Computed values

triclinic ZnIn₂TeS₃ in P1 by r2SCAN+rVV10 → CBM effective mass 0.20 m_0
monoclinic Sr₂MnSn₂O₈ in C2/m by r2SCAN+U → CBM effective mass 8.50 m_0